Calculated properties

Task: estimate the DFT-PBE result for hexagonal V2Al3C4 [No. 194].
Answer: energy of formation -0.11 eV/atom

Q: What does DFT-r2SCAN give for hexagonal BaAlSi [No. 187]?
A: The density is 3.825 g/cm³, the mean distance to the nearest neighbour is 2.856 Å, the lattice constant a is 4.302 Å, the lattice constant c is 5.211 Å and the mean distance from the Si site to its 3 nearest neighbours is 2.484 Å.

Task: estimate the DFT (LDA) result for hexagonal VMoN2 [No. 187] (remark: doubtful: it includes the strain energy of another functional's geometry).
Answer: energy of formation -1.04 eV/atom

Task: estimate the DFT-PBE result for orthorhombic AlB5P6 [No. 38] (4 GPa).
Answer: calculated band gap 0.00 eV

Task: estimate the PBE+D3(BJ) result for monoclinic W3MoSe3Te5 [No. 6] (under uniaxial strain of -0.8% in the [010] direction).
Answer: volume 22.9 Å³/atom

Q: What does DFT-PBEsol give for Na2SnSe3 [P-1]?
A: The energy of formation is -0.73 eV/atom.

Q: What does DFT-PBE give for Fe3CoB4 [C2221]?
A: The net moment is 0.53 μB/atom.

Task: estimate the DFT-PBE result for a freestanding sheet of In2SeS (strained +1.5% along both in-plane axes).
Answer: mean distance to the nearest neighbour 2.626 Å, height between the outermost atoms 5.213 Å, shortest distance from S to its first shell of neighbours 2.582 Å and longest distance from S to its first shell of neighbours 2.582 Å